Calculated properties

zinc mercury titanium oxide (ZnHgTi$_2$O$_6$) [R3], +2.4% uniaxial strain along [0001] / r2SCAN / energy difference ΔE with respect to the unstrained lattice 3.336 meV atom⁻¹ / applied uniaxial stress (σ > 0 for tension) 3.943 GPa
Rb$_3$TeF [Pm$\bar{3}$m], +3% biaxial strain in the (001) plane, other dimensions held / LDA / energy difference ΔE with respect to the unstrained lattice 9.442 meV atom⁻¹ / average in-plane stress (tensile positive) 1.579 GPa
Ag$_2$B$_2$SeTe$_3$ [C2], -1.5% biaxial strain in the (001) plane / PBEsol / energy difference ΔE with respect to the unstrained lattice 3.217 meV atom⁻¹ / average in-plane stress (tensile positive) -1.593 GPa
tetragonal tungstia [P4/ncc], +3% uniaxial strain along [110] / PBEsol / energy difference ΔE with respect to the unstrained lattice 8.278 meV atom⁻¹ / applied uniaxial stress (σ > 0 for tension) 8.504 GPa
hafnium zirconium platinum sulfide (HfZrPtS$_6$) [P3m1], +2.25% biaxial strain in the (0001) plane, other dimensions held / LDA / energy difference ΔE with respect to the unstrained lattice 12.48 meV atom⁻¹ / average in-plane stress (tensile positive) 4.354 GPa
Mg$_2$CdHgZn$_2$Te$_6$ [P2], -1.2% biaxial strain in the (001) plane / r2SCAN / energy difference ΔE with respect to the unstrained lattice 2.316 meV atom⁻¹ / average in-plane stress (tensile positive) -1.077 GPa
In$_5$As$_4$Sb [I$\bar{4}$m2], +2.4% uniaxial strain along [001] / PBEsol / energy difference ΔE with respect to the unstrained lattice 2.403 meV atom⁻¹ / applied uniaxial stress (σ > 0 for tension) 1.121 GPa
InAl$_5$As$_3$P$_3$ [P3m1], -1% biaxial strain in the (0001) plane / GFN1-xTB (tight binding) / energy difference ΔE with respect to the unstrained lattice 1.817 meV atom⁻¹ / average in-plane stress (tensile positive) -1.337 GPa
BaMg$_2$SeS$_2$ [Immm], -3% uniaxial strain along [001] / LDA / energy difference ΔE with respect to the unstrained lattice 6.497 meV atom⁻¹ / applied uniaxial stress (σ > 0 for tension) -2.974 GPa
gallium scandium indium nitride (GaScIn$_2$N$_4$) [Cm], -1% biaxial strain in the (100) plane / r2SCAN / energy difference ΔE with respect to the unstrained lattice 3.299 meV atom⁻¹ / average in-plane stress (tensile positive) -4.659 GPa
SrAlInSnO6 [R3], +2% biaxial strain in the (11-20) plane / PET-OMat-S (machine-learned potential) / energy difference ΔE with respect to the unstrained lattice 6.516 meV atom⁻¹ / average in-plane stress (tensile positive) 3.425 GPa
chalcopyrite copper aluminium disulphide [I$\bar{4}$2d], +3% uniaxial strain along [001] / mBEEF / energy difference ΔE with respect to the unstrained lattice 2.762 meV atom⁻¹ / applied uniaxial stress (σ > 0 for tension) 1.653 GPa